When C2H2 adsorbed on α-cristobalite SiO2(101) with 2.4 OSiMe3 and 2.4 OH per nm² (coverage 0.61 per nm², intact) is calculated with ωB97M-V//r2SCAN+rVV10 (remark: not checked against measurements; one of several forms of this termination; at best metastable, as a reacted form is lower in r2SCAN+rVV10), the electronic adsorption energy ΔE_ads, exothermic negative is -0.37 eV. We ran HSE06-D3//r2SCAN+rVV10 on CO2 over hydroxylated h-La2O3(0001) (hexagonal, 10.0 OH per nm²) (coverage 0.83 per nm², intact) (remark: not checked against measurements; one of several forms of this termination; the surface is metastable, as it has a lower form; a bond of the surface opens) and found that its electronic adsorption energy ΔE_ads, exothermic negative is -1.56 eV. We ran RPA+rSE@PBEsol//r2SCAN+rVV10 on SiMe3(OMe) adsorbed on fluorinated monoclinic HfO2(-111), with 18.3 F per nm² (coverage 0.76 per nm², intact) (remark: not checked against measurements; the surface is metastable, as it has a lower form; a bond of the surface opens) and found that its electronic adsorption energy ΔE_ads, exothermic negative is -1.16 eV. When SiHMe3 adsorbed on bare α-Al2O3(0001) (coverage 0.73 per nm², intact) is calculated with ωB97M-V//r2SCAN+rVV10 (remark: not checked against measurements; at best metastable, as a reacted form is lower in r2SCAN+rVV10), the electronic adsorption energy ΔE_ads, exothermic negative is -0.97 eV. When SiH3 on Ru(0001) with one hcp-hollow O per four surface Ru atoms in a (2×2) arrangement (coverage 0.99 per nm², intact) is calculated with RPBE (remark: not checked against measurements; at best metastable, as a reacted form is lower in r2SCAN+rVV10), the electronic adsorption energy ΔE_ads, exothermic negative is -2.38 eV. We ran r2SCAN+rVV10 on HNEtMe adsorbed on bare CoSi2(111), ending in a Si-Co-Si trilayer (coverage 0.91 per nm², intact) (remark: not checked against measurements) and found that its electronic adsorption energy ΔE_ads, exothermic negative is -1.57 eV. When SiH3(NMe2) adsorbed on Si(100)-(2×1), with one H on each dimer atom (coverage 0.85 per nm², intact) is calculated with r2SCAN+rVV10 (remark: not checked against measurements), the electronic adsorption energy ΔE_ads, exothermic negative is -0.35 eV. We ran RPBE-D3//r2SCAN+rVV10 on HCOOH adsorbed on β-Si3N4(0001) carrying 6.0 F atoms and 6.0 NH groups per square nanometre (coverage 0.67 per nm², intact) (remark: not checked against measurements) and found that its electronic adsorption energy ΔE_ads, exothermic negative is -0.46 eV. When HCl adsorbed on Rh(111) precovered with 7.0 Cl per nm² (1.01 nm² cell) is calculated with optB88-vdW//rev-vdW-DF2 (remark: the same calculation in rev-vdW-DF2 missed its lab check on clean surfaces), the adsorbate binding energy (negative = attractive) is -0.29 eV. When HCl adsorbed on Mo(110) precovered with 10.7 O per nm² (1.12 nm² cell) is calculated with r2SCAN+rVV10//rev-vdW-DF2 (remark: the same calculation in rev-vdW-DF2 missed its lab check on clean surfaces; an adsorbed state may be short-lived; the layer has a lower arrangement that the search missed), the adsorbate binding energy (negative = attractive) is -0.57 eV.